DFT results

Calculations on a Zn atom (bonded to 4 O; 2.68 Å from the defect) at interstitial H (charge -1; as a hydroxyl; nearest metals Ga at 2.4 Å, In at 2.5 Å, Zn at 2.7 Å, In at 2.9 Å and In at 3.0 Å) in low-density amorphous InGaZnO$_4$ (4.75 g/cm³) with DFT-r2SCAN (remark: such values missed their lab check; a learned potential made the glass; metals trap two of the electrons, and in HSE06 such forms are almost never as stable as charge +1; the sign means little, as η is near 1) yield a ⁶⁷Zn NQCC (C_Q) of 28.5 MHz and a η$_Q$ of 0.92.